DFT results

[HSE] palladium platinum silicide PdPtSi [P4/nmm], 1:1 superlattice (remark: doubtful: it includes the strain energy of another functional's geometry): heat of formation = -0.82 eV/atom
[r²SCAN] BaMgO4 [C2] (remark: doubtful): harmonic average of the effective mass of holes over crystal directions = 2.501 m_0
[GGA-PBEsol] ZnSnAsP [P4̄], 2:2 superlattice: harmonic average of the effective mass of holes over crystal directions = 0.068 m_0
[SevenNet-l3i5 (machine-learned potential)] intermetallic NbMoNi₆ [P6̄m2], 1:1 superlattice: heat of formation = -0.19 eV/atom
[r²SCAN] intermetallic Co₃Cu [Imm2] (remark: doubtful: it includes the strain energy of another functional's geometry): heat of formation = 0.11 eV/atom
[GGA-PBEsol] TiMn2B [Cmcm]: density of states within about 0.4 eV of the Fermi energy = 0.861 states/eV per atom, electron spin polarization in an energy window around EF = 2.20 %, maximum spin magnetic moment on a single atom = 0.223 μ_B
[r2SCAN-L] Zn4Ga2MgAl [C2/m], 1 + 1 superlattice (remark: doubtful: it includes the strain energy of another functional's geometry): heat of formation = 0.04 eV/atom
[TM] Pb₃SnS₂Te₂ [Cm] (remark: doubtful: it includes the strain energy of another functional's geometry): heat of formation = -0.43 eV/atom
[GGA-PBEsol] MnFeB [P4/nbm], 2 + 2 superlattice: density of states within about 0.4 eV of the Fermi energy = 0.978 states/eV per atom, electron spin polarization in an energy window around EF = 4.81 %, maximum spin magnetic moment on a single atom = 1.446 μ_B
[HSE] Li2Lu2Pd2SiGe [P3m1], 3 + 3 superlattice: harmonic average of the effective mass of holes over crystal directions = 0.193 m_0
[SevenNet-0 (machine-learned potential)] intermetallic Co₂PtAl₃ [P4/mmm] (remark: doubtful: it relaxed to a cell whose proportions differ from the given one's by over 8%): Hill-averaged shear modulus GH = 39.91 GPa, E_VRH = 111.5 GPa, elastic modulus C11 = 206.6 GPa, elastic modulus C12 = 164.9 GPa, elastic modulus C13 = 164.2 GPa, elastic modulus C33 = 214.8 GPa
[HSE] potassium indium arsenide KInAs [C2/m]: average distance d_avg from K to the 4 nearest atoms = 3.355 Å